With r²SCAN, we obtain for Ti₂AuN MAX phase a ΔHf of -1.22 eV per atom.
With r²SCAN, we obtain for AgTi6V3NS17 in Cm a ΔHf of -1.25 eV per atom.
With r2SCAN+rVV10, we obtain for orthorhombic aluminum phosphide in Pbam a ΔHf of -0.68 eV per atom. As measured, AlP (F-43m) has a formation enthalpy of -166.5 kJ/mol (single crystal, 298 K).
Calculations on HoSbO4 in P-1 with r2SCAN+rVV10 yield a ΔHf of -2.73 eV per atom.
Calculations on monoclinic Ba₆Ga₁₀Al₂O₂₃(O₂) in C2 with r²SCAN yield a ΔHf of -2.51 eV per atom.
With vdW-DF-cx, we obtain for orthorhombic ThCo₂Si (thorium cobalt silicide) in Cmcm a ΔHf of -0.64 eV per atom.
Calculations on tetragonal KBeVO₄ (potassium beryllium vanadium oxide) in I4̄ with r²SCAN yield a ΔHf of -2.67 eV per atom.
With r2SCAN+D4, we obtain for LiAg5Br6 in P3m1 a ΔHf of -0.59 eV per atom.
With r²SCAN, we obtain for orthorhombic Ti₄SiC₂ in Cmcm a ΔHf of -0.88 eV per atom.
Calculations on monoclinic Zn₂Be₂Se₃S in C2 with r²SCAN yield a ΔHf of -0.93 eV per atom.
Calculations on monoclinic CsY₃Ga₂Te₄ (cesium yttrium gallium telluride) in P2/m with r2SCAN+rVV10 yield a ΔHf of -1.25 eV per atom.
Calculations on hexagonal KSc₄As₃Te₂ in P6₃/mmc with r²SCAN yield a ΔHf of -1.50 eV per atom.
With r²SCAN, we obtain for monoclinic ZnIn₄As₄Te in Cc a ΔHf of -0.39 eV per atom.
Calculations on NaBi4S7 in P-3m1 with r2SCAN+rVV10 yield a ΔHf of -0.49 eV per atom.
With r2SCAN+rVV10, we obtain for Ba7Al2Se9 in P312 a ΔHf of -1.98 eV per atom.
With r²SCAN, we obtain for K2As3 in Fddd a ΔHf of -0.54 eV per atom.